Simulation summary

Nb4Ta4SiGe3 in Amm2 by HSE06 (remark: doubtful) → density of states within about 0.4 eV of the Fermi level 0.410 states/eV per atom